Crystal & Space group & Functional & Remark & Enthalpy of mixing ΔH$_{mix}$ from the C2/m end members Ca$_5$MgS$_6$ and Ca$_5$MgTe$_6$ [meV per atom] \\
\hline
monoclinic Ca$_5$MgTe$_4$S$_2$ & C2/m, monoclinic & SevenNet-l3i5 (machine-learned potential) & doubtful: the cell and its end members may not have kept one structure & 42.23 \\